We ran r2SCAN on Na3Ca2BiO6 [Fddd] and found that its calculated band gap is 2.30 eV.
When RbTl2MnCl5 [No. 140] is calculated with HSE06, the calculated band gap is 4.02 eV.
We ran HSE06 on RbTlRe2O8 [P-3m1] and found that its calculated band gap is 4.76 eV.
We ran HSE06 on RaPdF6 [No. 166] and found that its calculated band gap is 4.36 eV.